Computed values

We ran PBEsol on Sc4SSe5 [C2/m] (+0.8% uniaxial strain along [100]) and found that its electronic density of states near the Fermi level (within about 0.2 eV) is 0.158 states/eV per atom, its E_strain is 0.391 meV atom⁻¹ and its tension-positive uniaxial stress is 0.815 GPa.
When sodium lithium rhodium oxide (NaLi2Rh3O6) [R-3] is calculated with HSE06, the calculated band-gap energy is 3.35 eV.
When the Co-Ni compound Co7Ni [P-6m2] is calculated with PBEsol, the magnetic moment is 1.46 μB/atom.
We ran HSE06 on KBiSTe [R3m] (R3m chemical order, 33% hetero-pairs) and found that its volume is 31.9 Å3/atom.
We ran HSE06 on niobium tungsten molybdenum selenide (NbW2MoSe8) [P3m1] (remark: doubtful: it includes the strain energy of another functional's geometry) and found that its ΔHf is -0.73 eV/atom.
When the Y-Pd-Al compound YPd5Al4 [P4/mmm] (uniaxial [100] strain of +1.5%, laterally clamped) is calculated with HISS, the calculated band-gap energy is 0.00 eV.
We ran HSE06+D3 on HCl (hydrogen chloride) [Pnma] (at 6 GPa) and found that its calculated band-gap energy is 6.79 eV.
We ran r²SCAN on GeBi2Se2Te2 [R-3m] (at 6 GPa) and found that its a-axis lattice constant is 3.957 Å, its cell length c is 39.80 Å, its D_calc is 8.343 g/cm^3, its mean nearest-neighbor separation is 2.851 Å, its smallest first-neighbour distance of bismuth is 2.887 Å and its longest center-to-vertex distance in the Bi coordination polyhedron is 2.887 Å.